Computed values

When a substitutional cobalt impurity at the iron site (Co_{Fe}) (next to 4 Fe and 4 Ge) in D03 Fe3Ge (1-in-24 replacement) is calculated with PBEsol+DMFT, the long-time d-shell moment in the paramagnet (maximum over sites) is 2.434 μB and the largest instantaneous d-shell magnetic moment is 2.667 μB.

When a substitutional germanium impurity at the bismuth site (Ge_{Bi}) (next to 8 Bi and 4 Sr) in SrCaBi6 (space group P4/mmm, No. 123) (1-in-24 replacement) is calculated with r²SCAN (remark: doubtful), the substitutional energy is 0.49 eV.